Calculated properties

When the reaction Si-N + H2S → Si-SH + H-N of one molecule with one Si-N bond in amorphous SiCN:H dielectric whose H atomic fraction is 39% (represented by Si₃₆N₂₂C₂₈H₅₄) (at one 1.71 Å bond picked for a low transition state, with the attacked Si bonded to 4 N, and the leaving N to 1 H and 2 Si at angles of 112° and 127° to the bond, with the molecule beside it, before it reacts) is calculated with r²SCAN+rVV10 (remark: the glass is a bond-switching model), the d(Si–N) between the attacked and leaving atoms is 1.71 Å, the distance of the molecule's sulfur atom from the attacked silicon atom is 3.89 Å, the distance d(S–H) between the molecule's S and the H being transferred is 1.35 Å and the distance of the transferred hydrogen atom from the leaving nitrogen atom is 2.28 Å.
When the reaction Si-N + HCl → Si-Cl + H-N of one molecule with one Si-N bond in amorphous SiOCN with 11% H (modelled as Si40O40N18C10H14) (at one 1.81 Å bond picked as typical, with the attacked Si bonded to 2 O and 2 N, and the leaving N to 3 Si at angles of 106° and 127° to the bond, in the product) is calculated with r²SCAN+rVV10 (remark: the glass is a bond-switching model), the d(Si–N) between the attacked and leaving atoms is 2.86 Å, the distance of the molecule's chlorine atom from the attacked silicon atom is 2.11 Å, the distance d(Cl–H) between the molecule's Cl and the H being transferred is 1.97 Å and the distance of the transferred hydrogen atom from the leaving nitrogen atom is 1.03 Å.
When the reaction Si-N + H2O → Si-OH + H-N of one molecule with one Si-N bond in hydrogenated amorphous silicon carbonitride (SiCN:H) with 21% H (modelled as Si46N32C26H28) (at one 1.81 Å bond picked as typical, with the attacked Si bonded to 3 N and 1 C, and the leaving N to 3 Si at angles of 113° and 121° to the bond, with the molecule beside it, before it reacts) is calculated with r²SCAN+rVV10 (remark: the glass is a bond-switching model; other bonds change too), the d(Si–N) between the attacked and leaving atoms is 1.80 Å, the distance of the molecule's oxygen atom from the attacked silicon atom is 4.96 Å, the distance d(O–H) between the molecule's O and the H being transferred is 0.99 Å and the distance of the transferred hydrogen atom from the leaving nitrogen atom is 3.61 Å.
We ran r²SCAN+rVV10 on the reaction Si-N + NH3 → Si-NH2 + H-N of one molecule with one Si-N bond in a-Hf₂Si₂O₅N₂ (at one 1.78 Å bond picked for a low transition state, with the attacked Si bonded to 2 O and 2 N, and the leaving N to 1 Si and 3 Hf at angles of 98°, 112° and 136° to the bond, with the molecule beside it, before it reacts) (remark: a learned potential made the glass; other bonds change too) and found that its d(Si–N) between the attacked and leaving atoms is 1.77 Å, its distance of the molecule's nitrogen atom from the attacked silicon atom is 3.51 Å, its distance d(N–H) between the molecule's N and the H being transferred is 1.02 Å and its distance of the transferred hydrogen atom from the leaving nitrogen atom is 3.48 Å.